Relaxed structures from a DFT study of the reaction Ru(C6H6)(chd)* → Ru(chd)* + C6H6* on Ru(10-15) precovered with 5.9 NH per nm²

They can include metastable forms and reference structures, such as a clean host or a free molecule. Learned potentials proposed many of the starting structures, and made any amorphous part.

A slab (H10N10Ru100), relaxed in rev-vdW-DF2 with the first 50 atoms held:
120
Lattice="14.2115 0 0 -6.4626 11.9131 0 0 0 25" pbc="T T F"
Ru 7.378 0.919 6
Ru 6.086 3.301 6
Ru 4.793 5.684 6
Ru 3.501 8.067 6
Ru 2.208 10.449 6
Ru 0.273 0.148 6.134
Ru -1.02 2.53 6.134
Ru -2.312 4.913 6.134
Ru -3.605 7.296 6.134
Ru -4.897 9.678 6.134
Ru 4.793 1.058 6.803
Ru 3.501 3.441 6.803
Ru 2.208 5.824 6.803
Ru 0.916 8.206 6.803
Ru -0.377 10.589 6.803
Ru 11.899 0.287 6.937
Ru 10.607 2.67 6.937
Ru 9.314 5.053 6.937
Ru 8.022 7.435 6.937
Ru 6.729 9.818 6.937
Ru 2.208 1.198 7.607
Ru 0.916 3.581 7.607
Ru -0.377 5.963 7.607
Ru -1.669 8.346 7.607
Ru -2.962 10.729 7.607
Ru 9.314 0.427 7.741
Ru 8.022 2.81 7.741
Ru 6.729 5.192 7.741
Ru 5.437 7.575 7.741
Ru 4.144 9.957 7.741
Ru -0.377 1.338 8.411
Ru -1.669 3.72 8.411
Ru -2.962 6.103 8.411
Ru -4.254 8.485 8.411
Ru -5.547 10.868 8.411
Ru 6.729 0.567 8.544
Ru 5.437 2.949 8.544
Ru 4.144 5.332 8.544
Ru 2.852 7.714 8.544
Ru 1.559 10.097 8.544
Ru 11.25 1.477 9.214
Ru 9.957 3.86 9.214
Ru 8.665 6.242 9.214
Ru 7.372 8.625 9.214
Ru 6.08 11.008 9.214
Ru 4.144 0.706 9.348
Ru 2.852 3.089 9.348
Ru 1.559 5.471 9.348
Ru 0.267 7.854 9.348
Ru -1.026 10.237 9.348
Ru 8.66 1.633 10.008
Ru 7.382 3.995 10.006
Ru 6.103 6.389 10.043
Ru 4.791 8.767 10.004
Ru 3.506 11.14 10.02
Ru 1.563 0.842 10.103
Ru 0.265 3.224 10.101
Ru -1.022 5.618 10.136
Ru -2.309 7.992 10.125
Ru -3.61 10.388 10.112
Ru 6.08 1.764 10.787
Ru 4.785 4.129 10.802
Ru 3.483 6.52 10.806
Ru 2.201 8.897 10.79
Ru 0.893 11.285 10.779
Ru 11.89 3.358 10.945
Ru 10.611 5.757 10.931
Ru 9.287 8.125 10.931
Ru 13.182 0.971 10.951
Ru 8.028 10.528 10.951
Ru 3.466 1.885 11.596
Ru 2.143 4.258 11.569
Ru 0.882 6.642 11.594
Ru -0.437 9.042 11.606
Ru -1.714 11.381 11.611
Ru 7.995 5.929 11.839
Ru 6.745 8.227 11.839
Ru 5.441 10.63 11.845
Ru 10.62 1.125 11.851
Ru 9.333 3.54 11.882
Ru 0.948 2.002 12.305
Ru -2.997 9.225 12.32
Ru -4.253 11.589 12.329
Ru -0.304 4.41 12.361
Ru -1.595 6.893 12.374
Ru 5.357 5.989 12.474
Ru 7.887 1.171 12.575
Ru 2.697 10.743 12.572
Ru 6.56 3.576 12.675
Ru 3.994 8.319 12.678
Ru 8.782 9.378 13.111
Ru 7.526 11.809 13.111
N 9.525 2.079 13.229
Ru 12.689 2.225 13.16
N 8.207 4.519 13.235
Ru 11.412 4.666 13.23
Ru 10.012 7.023 13.187
N 5.692 9.187 13.23
Ru 0.274 10.941 13.229
N 4.365 11.598 13.229
Ru 5.405 1.389 13.251
Ru 1.528 8.532 13.253
Ru 4.137 3.782 13.357
Ru 2.849 6.174 13.364
N 8.011 7.442 13.423
N -1.148 3.912 14.133
N -2.541 6.471 14.103
H 9.811 2.202 14.209
H 8.511 4.719 14.197
H 6.023 9.352 14.19
H 4.652 11.743 14.206
H 7.506 7.142 14.27
N 5.686 2.984 14.419
N 3.017 7.907 14.424
N 3.474 4.964 14.733
H -0.728 4.128 15.046
H -2.135 6.747 15.005
H 5.988 3.151 15.385
H 3.322 8.076 15.388
H 3.934 5.208 15.621
